First-principles data

Within HSE06 on r²SCAN+rVV10 geometries, polar orthorhombic (Pca21) ZrO2 with Lu on 6.25% of the cation sites and compensating vacancies on 1.56% of the O sites (clamped to the polar phase's (111) plane at 0% biaxial strain, in its own lowest orientation, one quasi-random Zr30Lu2O63 cell) (remark: not checked against measurements) is found to have a ΔE vs. polar Pca21 film of 0.0 meV per formula unit.

tetragonal (P42/nmc) Hf0.5Zr0.5O2 with Zn on 3.12% of the cation sites and compensating vacancies on 1.56% of the O sites (clamped to the polar phase's (001) plane at -2% biaxial strain, in its own lowest orientation, one quasi-random Zr16Hf15ZnO63 cell) was studied in LDA (remark: the same calculation in r2SCAN+rVV10 missed its lab check), where its ΔE vs. polar Pca21 film equals 11.0 meV per formula unit.

Within LDA, antipolar orthorhombic Pbca ZrO₂ with an erbium cation fraction of 6.25% and a compensating oxygen-vacancy concentration of 1.56% of O sites (clamped to the polar phase's (111) plane at +2% biaxial strain, in its own lowest orientation, one quasi-random Zr30Er2O63 cell) (remark: not checked against measurements) is found to have a ΔE vs. polar Pca21 film of -4.7 meV per formula unit.

Within r²SCAN+rVV10, antipolar orthorhombic (Pbca) HfO2 with In on 6.25% of the cation sites and compensating vacancies on 1.56% of the O sites (clamped to the polar phase's (111) plane at 0% biaxial strain, in its own lowest orientation, one quasi-random Hf30In2O63 cell) (remark: not checked against measurements) is found to have a ΔE vs. polar Pca21 film of -15.8 meV per formula unit.

antipolar orthorhombic (Pbca) HfO2 with Sc on 12.5% of the cation sites and compensating vacancies on 3.12% of the O sites (clamped to the polar phase's (111) plane at -2% biaxial strain, in its own lowest orientation, one quasi-random Hf28Sc4O62 cell) was studied in HSE06 on r²SCAN+rVV10 geometries (remark: not checked against measurements), where its ΔE vs. polar Pca21 film equals -9.5 meV per formula unit.

polar o-HfO₂ with 6.25% of the cations replaced by Nd and 1.56% of the O sites left vacant as compensation (clamped to the polar phase's (001) plane at 0% biaxial strain, in its own lowest orientation, one quasi-random Hf30Nd2O63 cell) was studied in PBEsol (remark: not checked against measurements), where its ΔE vs. polar Pca21 film equals 0.0 meV per formula unit.

Within PBEsol, antipolar orthorhombic (Pbca) HfO2 with La on 6.25% of the cation sites and compensating vacancies on 1.56% of the O sites (clamped to the polar phase's (001) plane at 0% biaxial strain, in its own lowest orientation, one quasi-random Hf30La2O63 cell) (remark: not checked against measurements) is found to have a ΔE vs. polar Pca21 film of -7.8 meV per formula unit.

Within PBEsol, antipolar orthorhombic Pbca HfO₂ with a gadolinium cation fraction of 6.25% and a compensating oxygen-vacancy concentration of 1.56% of O sites (clamped to the polar phase's (001) plane at +2% biaxial strain, in its own lowest orientation, one quasi-random Hf30Gd2O63 cell) (remark: not checked against measurements) is found to have a ΔE vs. polar Pca21 film of -20.0 meV per formula unit.

polar orthorhombic (Pca21) HfO2 with Ca on 6.25% of the cation sites and compensating vacancies on 3.12% of the O sites (clamped to the polar phase's (001) plane at -2% biaxial strain, in its own lowest orientation, one quasi-random Hf30Ca2O62 cell) was studied in r²SCAN+rVV10 (remark: not checked against measurements), where its ΔE vs. polar Pca21 film equals -25.2 meV per formula unit.

Within r²SCAN, Ga-doped monoclinic ZrO₂ (P21/c) with Ga on 6.25% of cation sites and charge-compensating vacancies on 1.56% of O sites (clamped to the polar phase's (001) plane at -3% biaxial strain, in its own lowest orientation, one quasi-random Zr30Ga2O63 cell) (remark: not checked against measurements) is found to have a ΔE vs. polar Pca21 film of -40.4 meV per formula unit.

polar o-ZrO₂ with 12.5% of the cations replaced by Al and 3.12% of the O sites left vacant as compensation (clamped to the polar phase's (111) plane at 0% biaxial strain, in its own lowest orientation, one quasi-random Zr28Al4O62 cell) was studied in r²SCAN+rVV10 (remark: not checked against measurements; the polar phase is strongly distorted; the best-oriented polar phase is strongly distorted), where its ΔE vs. polar Pca21 film equals 0.0 meV per formula unit.

Within LDA, P42/nmc tetragonal Hf₀.₅Zr₀.₅O₂ containing 6.25% tin on the metal sites (clamped to the polar phase's (001) plane at -2% biaxial strain, in its own lowest orientation, one quasi-random Hf15Zr15Sn2O64 cell) (remark: the same calculation in r2SCAN+rVV10 missed its lab check) is found to have a ΔE vs. polar Pca21 film of 29.4 meV per formula unit.